First-principles data

ωB97X-D3(BJ) gives the insertion reaction SiHCl3 + SiHCl → SiH2ClSiCl3 in the gas phase a q_Hirshfeld(Si) at the reaction site in the product of 0.25 e.

RPBE//rev-vdW-DF2 gives the surface reaction SiH2Cl2_ad → SiH2Cl_ad + Cl_ad on Si-terminated Mo3Si(110) in the presence of 5.9 coadsorbed I per nm² (surface cell area 1.35 nm²) (remark: not checked against measurements; an adsorbed state may be short-lived) a reaction energy for separately adsorbed reactants and products of 2.41 eV.